According to r²SCAN with half a core hole, an O atom (neighbours Ga at 1.87 Å (which has 4 O), Ga at 1.88 Å (4 O), Zn at 2.10 Å (5 O)) in a-InGaZnO (In:Ga:Zn = 2:2:1) (quenched structure 2, no defects, broadening of 1 eV, energy axis shifted so the ZnO peak matches experiment) (remark: such values missed their lab check; a learned potential made the glass) has an onset of the O K-edge absorption (where the cross-section reaches 0.25 Mb) of 532.32 eV, a centroid of the O K-edge absorption (over 528 to 548 eV) of 538.97 eV, a peak energy of the O K-edge absorption (1st of 3 peaks) of 534.9 eV, a peak energy of the O K-edge absorption (2nd of 3 peaks) of 538.3 eV and a peak energy of the O K-edge absorption (3rd of 3 peaks) of 540.8 eV. At the LAK with a full core hole on r²SCAN geometries level, the O atom (of those within 4 Å) whose 1s level changes most at an O vacancy (charge +2) in low-density a-InGaZnO<sub>4</sub> model with ρ = 4.75 g·cm⁻³ (remark: such values missed their lab check; a learned potential made the glass; some sites include a lasting rearrangement of the glass) shows an onset of the O K-edge absorption (where the cross-section reaches 0.25 Mb, with 1 eV broadening, calibrated to ZnO's measured peak, mean over 15 sites) of 531.49 eV, an onset of the O K-edge absorption (where the cross-section reaches 0.25 Mb, with 1 eV broadening, calibrated to ZnO's measured peak, lowest of 15 sites) of 529.71 eV, an onset of the O K-edge absorption (where the cross-section reaches 0.25 Mb, with 1 eV broadening, calibrated to ZnO's measured peak, highest of 15 sites) of 532.25 eV, a scatter (1σ) of the onset of the O K-edge absorption (over 15 sites) of 0.75 eV, a centroid of the O K-edge absorption (over 528 to 548 eV, with 1 eV broadening, calibrated to ZnO's measured peak, mean over 15 sites) of 538.42 eV and a centroid of the O K-edge absorption (over 528 to 548 eV, with 1 eV broadening, calibrated to ZnO's measured peak, lowest of 15 sites) of 538.02 eV. At the r²SCAN with half a core hole level, an O atom (neighbours Zn at 1.96 Å (which has 5 O), Zn at 2.05 Å (5 O), Zn at 2.05 Å (5 O), In at 2.11 Å (6 O)) in amorphous In-Ga-Zn oxide (In:Ga:Zn = 1:3:2) (defect-free, quenched sample 3, 1 eV broadening, energy scale calibrated to ZnO's measured peak) (remark: such values missed their lab check; a learned potential made the glass) shows an onset of the O K-edge absorption (where the cross-section reaches 0.25 Mb) of 531.82 eV, a centroid of the O K-edge absorption (over 528 to 548 eV) of 538.91 eV, a peak energy of the O K-edge absorption (1st of 3 peaks) of 534.6 eV, a peak energy of the O K-edge absorption (2nd of 3 peaks) of 537.4 eV and a peak energy of the O K-edge absorption (3rd of 3 peaks) of 540.8 eV. According to LAK with a full core hole on r²SCAN geometries, an O atom (neighbours Zn at 1.90 Å (which has 4 O), In at 2.10 Å (6 O), In at 2.21 Å (6 O)) in a-InGaZnO (In:Ga:Zn = 1:1:2) (quenched structure 1, no defects, broadening of 1 eV, energy axis shifted so the ZnO peak matches experiment) (remark: such values missed their lab check; a learned potential made the glass) has an onset of the O K-edge absorption (where the cross-section reaches 0.25 Mb) of 531.10 eV, a centroid of the O K-edge absorption (over 528 to 548 eV) of 538.12 eV, a peak energy of the O K-edge absorption (1st of 2 peaks) of 533.0 eV and a peak energy of the O K-edge absorption (2nd of 2 peaks) of 537.9 eV. At the LAK with a full core hole on r²SCAN geometries level, an O atom (neighbours Zn at 1.98 Å (which has 4 O), Zn at 2.01 Å (3 O), Zn at 2.03 Å (4 O), In at 2.09 Å (4 O)) in a-InGaZnO (In:Ga:Zn = 1:3:6) (quenched structure 1, no defects, broadening of 1 eV, energy axis shifted so the ZnO peak matches experiment) (remark: such values missed their lab check; a learned potential made the glass) shows an onset of the O K-edge absorption (where the cross-section reaches 0.25 Mb) of 532.17 eV, a centroid of the O K-edge absorption (over 528 to 548 eV) of 538.06 eV, a peak energy of the O K-edge absorption (1st of 4 peaks) of 533.6 eV, a peak energy of the O K-edge absorption (2nd of 4 peaks) of 536.6 eV, a peak energy of the O K-edge absorption (3rd of 4 peaks) of 542.4 eV and a peak energy of the O K-edge absorption (4th of 4 peaks) of 544.8 eV. At the LAK with a full core hole on r²SCAN geometries level, an O atom (neighbours Ga at 1.82 Å (which has 4 O), Ga at 1.84 Å (5 O), Zn at 2.05 Å (5 O)) in amorphous In-Ga-Zn oxide (In:Ga:Zn = 1:2:1) (defect-free, quenched sample 3, 1 eV broadening, energy scale calibrated to ZnO's measured peak) (remark: such values missed their lab check; a learned potential made the glass) shows an onset of the O K-edge absorption (where the cross-section reaches 0.25 Mb) of 532.36 eV, a centroid of the O K-edge absorption (over 528 to 548 eV) of 539.02 eV, a peak energy of the O K-edge absorption (1st of 3 peaks) of 534.6 eV, a peak energy of the O K-edge absorption (2nd of 3 peaks) of 538.7 eV and a peak energy of the O K-edge absorption (3rd of 3 peaks) of 543.5 eV. At the LAK with a full core hole on r²SCAN geometries level, an O atom (of a hydroxyl; neighbours In at 2.15 Å (which has 6 O), In at 2.18 Å (6 O), In at 2.54 Å (6 O); H at 0.993 Å; 0.99 Å from the defect) at interstitial H (charge +1; as a hydroxyl; nearest metals In at 2.6 Å, Zn at 2.6 Å, In at 2.7 Å, In at 2.9 Å and In at 3.0 Å) in amorphous oxide of In and Zn in the atomic ratio 1:1 (broadened by 1 eV, energy scale aligned to the experimental peak of ZnO) (remark: such values missed their lab check; a learned potential made the glass; includes a lasting rearrangement of the glass) shows an onset of the O K-edge absorption (where the cross-section reaches 0.25 Mb) of 533.26 eV, a centroid of the O K-edge absorption (over 528 to 548 eV) of 539.71 eV, a peak energy of the O K-edge absorption (1st of 3 peaks) of 534.7 eV, a peak energy of the O K-edge absorption (2nd of 3 peaks) of 537.3 eV and a peak energy of the O K-edge absorption (3rd of 3 peaks) of 539.9 eV. At the r²SCAN with half a core hole level, an O atom (neighbours Zn at 1.92 Å (which has 4 O), In at 2.07 Å (6 O), In at 2.11 Å (6 O)) in a-InGaZnO (In:Ga:Zn = 10:1:1) (quenched structure 3, no defects, broadening of 1 eV, energy axis shifted so the ZnO peak matches experiment) (remark: such values missed their lab check; a learned potential made the glass) shows an onset of the O K-edge absorption (where the cross-section reaches 0.25 Mb) of 530.77 eV, a centroid of the O K-edge absorption (over 528 to 548 eV) of 538.64 eV, a peak energy of the O K-edge absorption (1st of 5 peaks) of 532.9 eV, a peak energy of the O K-edge absorption (2nd of 5 peaks) of 535.4 eV, a peak energy of the O K-edge absorption (3rd of 5 peaks) of 538.2 eV and a peak energy of the O K-edge absorption (4th of 5 peaks) of 541.0 eV. At the r²SCAN with half a core hole level, an O atom (neighbours Ga at 1.82 Å (which has 4 O), Zn at 1.98 Å (4 O), Zn at 2.04 Å (4 O), Zn at 2.13 Å (5 O)) in a-InGaZnO (In:Ga:Zn = 1:1:4) (quenched structure 3, no defects, broadening of 1 eV, energy axis shifted so the ZnO peak matches experiment) (remark: such values missed their lab check; a learned potential made the glass) shows an onset of the O K-edge absorption (where the cross-section reaches 0.25 Mb) of 532.32 eV, a centroid of the O K-edge absorption (over 528 to 548 eV) of 539.14 eV, a peak energy of the O K-edge absorption (1st of 3 peaks) of 535.9 eV, a peak energy of the O K-edge absorption (2nd of 3 peaks) of 538.6 eV and a peak energy of the O K-edge absorption (3rd of 3 peaks) of 547.4 eV. At the r²SCAN with a full core hole level, the mean spectrum of 8 random O atoms in amorphous oxide of In and Zn in the atomic ratio 1:3 (quenched structure 4, no defects, broadening of 1 eV, energy axis shifted so the ZnO peak matches experiment) (remark: such values missed their lab check; a learned potential made the glass) shows an onset of the O K-edge absorption (where the cross-section reaches 0.25 Mb) of 531.98 eV, a centroid of the O K-edge absorption (over 528 to 548 eV) of 538.48 eV and a peak energy of the O K-edge absorption (the only peak) of 534.4 eV. According to r²SCAN with half a core hole, an O atom (neighbours In at 2.13 Å (which has 6 O), In at 2.16 Å (6 O), In at 2.16 Å (6 O), In at 2.18 Å (6 O)) in amorphous oxide of In and Ga in the atomic ratio 3:1 (quenched structure 1, no defects, broadening of 1 eV, energy axis shifted so the ZnO peak matches experiment) (remark: such values missed their lab check; a learned potential made the glass) has an onset of the O K-edge absorption (where the cross-section reaches 0.25 Mb) of 532.20 eV, a centroid of the O K-edge absorption (over 528 to 548 eV) of 538.51 eV, a peak energy of the O K-edge absorption (1st of 2 peaks) of 534.4 eV and a peak energy of the O K-edge absorption (2nd of 2 peaks) of 539.0 eV. At the r²SCAN with a full core hole level, an O atom (neighbours Ga at 1.90 Å (which has 5 O), In at 2.12 Å (5 O), In at 2.17 Å (5 O), In at 2.35 Å (5 O); 3.16 Å from the defect) at an O vacancy (charge +2; the missing O was bonded to 2 In and 2 Zn; nearest metals In at 2.0 Å, Zn at 2.4 Å, In at 2.7 Å, Zn at 2.8 Å and In at 3.4 Å) in amorphous In-Ga-Zn oxide (In:Ga:Zn = 4:1:1) (1 eV broadening, energy scale calibrated to ZnO's measured peak) (remark: such values missed their lab check; a learned potential made the glass; includes a lasting rearrangement of the glass) shows an onset of the O K-edge absorption (where the cross-section reaches 0.25 Mb) of 531.81 eV, a centroid of the O K-edge absorption (over 528 to 548 eV) of 538.50 eV, a peak energy of the O K-edge absorption (1st of 3 peaks) of 534.5 eV, a peak energy of the O K-edge absorption (2nd of 3 peaks) of 536.6 eV and a peak energy of the O K-edge absorption (3rd of 3 peaks) of 541.0 eV.